We ran DFT-PBE on TiZrN2 (P4/mmm) and found that its DOS near E_F (about ±0.2 eV) is 0.425 states/eV per atom and its ⟨v_F⟩ is 7.206 10⁵ m/s.

When monoclinic Ti₄GeSi₇ (C2) (+1% axial strain in the [001] direction) is calculated with PET-OMat-S (machine-learned potential), the strain energy is 1.200 meV per atom and the uniaxial stress σ (positive in tension) is 2.603 GPa.

When tetragonal LaCuTa₂O₇ (I4̄m2) is calculated with SevenNet-l3i5 (machine-learned potential), the ΔH_f is -2.65 eV atom⁻¹.

We ran DFT-PBEsol on tetragonal Li₂BaSrBr₆ (P4/mmm) and found that its ΔH_f is -1.94 eV atom⁻¹.

We ran DFT (LDA) on monoclinic indium(II) selenide and found that its V/N is 25.0 Å³/atom.

We ran DFT (LDA) on orthorhombic lead zirconate titanate 50/50 (Pmm2) (+2.25% shear, axes [100] and [001]) (remark: doubtful) and found that its directional harmonic mean hole mass ⟨1/m_h*⟩⁻¹ is 0.485 m0.

We ran PBE+SOC on orthorhombic W₂GeSi₃ (Amm2) (under biaxial strain of -3% in the (100) plane) and found that its calculated E_g is 0.00 eV.

When orthorhombic NiCu₃ (Cmmm) (under biaxial strain of -2.4% in the (100) plane) is calculated with DFT-PBEsol, the V/N is 10.8 Å³/atom.

We ran DFT-HSE06 on orthorhombic CdZnSnO₄ (Pmc2₁) (at 8 GPa) and found that its calculated E_g is 2.34 eV.

We ran DFT-PBEsol on monoclinic TiSi₂O₆ (C2) ((100)-plane biaxial strain: +2%, cell clamped out of plane) and found that its average nearest-neighbour interatomic distance is 1.648 Å, its shortest O–neighbor distance in the first coordination shell is 1.627 Å and its longest O–neighbour distance in the first coordination sphere is 1.807 Å.

When InGaAlP3 (P3m1) (-0.75% uniaxial strain along [1-100]) is calculated with HSE06@PBE, the calculated E_g is 1.74 eV.

We ran PBE+D3(BJ) on ZrCl4 (P2/c) (-3% uniaxial strain along [010]) and found that its longest Zr–neighbour distance in the first coordination sphere is 2.667 Å and its avg. transverse strain ε_T is 0.711 %.

We ran vdW-DF-cx on tetragonal HfCoPt₆ (P4/mmm) and found that its net spin moment is 0.00 μ_B/atom.

When trigonal Al₂NP (P3m1) (under biaxial strain of -1.2% in the (0001) plane) is calculated with DFT-HSE06, the calculated E_g is 0.00 eV.

We ran DFT-PBEsol on hexagonal Bi₂InGaO₆ (P6̄m2) and found that its V/N is 14.4 Å³/atom.

Experiment gives Ge2Sb2Te5 (layered tetradymite-like, P-3m1) a formation enthalpy of -96.16 kJ/mol (298 K, silver-saturated, extrapolated from 455-505 K, EMF of galvanic cells). When Ge2Sb2Te5 (Cm) is calculated with SevenNet-0 (machine-learned potential), the ΔH_f is -0.10 eV atom⁻¹.

We ran PET-OMat-S (machine-learned potential) on cubic CoPdAgIn (F4̄3m) (at 4 GPa) and found that its V/N is 15.9 Å³/atom.

We ran DFT-PBEsol on cubic barium metatitanate (Pm3̄m) (under biaxial strain of +2% in the (001) plane) (remark: doubtful) and found that its directional harmonic mean hole mass ⟨1/m_h*⟩⁻¹ is 1.157 m0.

We ran optB88-vdW on rhombohedral Al₇As₄Sb₃ (R3m) (under biaxial strain of +1% in the (0001) plane) and found that its directional harmonic mean hole mass ⟨1/m_h*⟩⁻¹ is 0.237 m0.

When a sheet of indium(II) telluride (in the unit cell of InSe) is calculated with DFT-PBEsol, the average nearest-neighbour interatomic distance is 2.762 Å, the thickness excluding van der Waals radii is 5.848 Å and the average Te-site bond length (3 nearest neighbors) is 2.778 Å.

When monoclinic Pb₄STe₃ (Pm) is calculated with DFT-PBE, the ΔH_f is -0.49 eV atom⁻¹.

When trigonal Cu₂InAlO₄ (P3̄m1) is calculated with RPBE, the G_H is 40.96 GPa, the modulus of elasticity (Hill average) is 111.0 GPa, the elastic tensor component C11 is 177.8 GPa, the elastic tensor component C12 is 73.49 GPa and the elastic tensor component C13 is 83.02 GPa.

We ran DFT-PBEsol on zinc-blende gallium bismide (-0.8% axial strain in the [001] direction) and found that its V/N is 31.7 Å³/atom.

We ran DFT-PBEsol on a sheet of lead monoselenide (isotropic in-plane strain of +1.2%) and found that its calculated E_g is 1.19 eV.